Simulation summary

r2SCAN+U gives VZrO₄ in C2/m a shear modulus of elasticity of 48.6 GPa, a Young modulus of 131 GPa, a Poisson's ratio of 0.35, a crystal density of 4.34 g/cm^3, a modulus of hydrostatic compression of 138 GPa and a universal elastic anisotropy (A_U) of 1.8.
r2SCAN+U predicts that SrCa7Mn5Ti3O23 in P1 has a shear modulus of elasticity of 85.5 GPa, a Young modulus of 219 GPa, a Poisson's ratio of 0.28, a crystal density of 4.38 g/cm^3, a modulus of hydrostatic compression of 167 GPa and a universal elastic anisotropy (A_U) of 0.16.
r2SCAN meta-GGA gives Sc6As5P in C2/m a shear modulus of elasticity of 62.1 GPa, a Young modulus of 153 GPa, a Poisson's ratio of 0.23, a crystal density of 4.62 g/cm^3, a modulus of hydrostatic compression of 93.4 GPa and a universal elastic anisotropy (A_U) of 0.35.
r2SCAN meta-GGA gives La2AgZn16 in R3m a shear modulus of elasticity of 50.2 GPa, a Young modulus of 126 GPa, a Poisson's ratio of 0.26, a crystal density of 7.60 g/cm^3, a modulus of hydrostatic compression of 87.5 GPa and a universal elastic anisotropy (A_U) of 0.06.
r2SCAN meta-GGA gives Ru₄V₃Si in R3̄m a shear modulus of elasticity of 123 GPa, a Young modulus of 319 GPa, a Poisson's ratio of 0.30, a crystal density of 9.29 g/cm^3, a modulus of hydrostatic compression of 266 GPa and a universal elastic anisotropy (A_U) of 0.04.
r2SCAN meta-GGA gives Zn₄Ag₄Sr₃ in Immm a shear modulus of elasticity of 15.2 GPa, a Young modulus of 41.3 GPa, a Poisson's ratio of 0.35, a crystal density of 6.00 g/cm^3, a modulus of hydrostatic compression of 45.5 GPa and a universal elastic anisotropy (A_U) of 0.31.
r2SCAN meta-GGA gives MgZn2-type Re₂Dy a shear modulus of elasticity of 52.2 GPa, a Young modulus of 145 GPa, a Poisson's ratio of 0.39, a crystal density of 16 g/cm^3, a modulus of hydrostatic compression of 217 GPa and a universal elastic anisotropy (A_U) of 0.55.
r2SCAN meta-GGA gives AlZn₂Au₄Y in R3̄m a shear modulus of elasticity of 32.1 GPa, a Young modulus of 87.7 GPa, a Poisson's ratio of 0.37, a crystal density of 11.9 g/cm^3, a modulus of hydrostatic compression of 104 GPa and a universal elastic anisotropy (A_U) of 1.1.